DFT results

At the VASP (PBEsol) level, ZnO with 10^18.3 lithium dopant atoms per cubic centimetre, synthesized at 700 °C with the anion share set to 1 shows a Fermi level EF at room temperature of 0.164 eV, an acceptor level EA of 0.234 eV, a log10 concentration at the solubility limit (at./cm³) of 20.78 and a supersaturation of the dopant of -0.855 eV.
At the DFT code (r2SCAN) level, GeO2 with 10^15 aluminum dopant atoms per cubic centimetre, synthesized at 1050 °C with the anion share set to 1 shows a Fermi level EF at room temperature of 0.275 eV, a log10 concentration at the solubility limit (at./cm³) of 20.54 and a supersaturation of the dopant of -2.42 eV.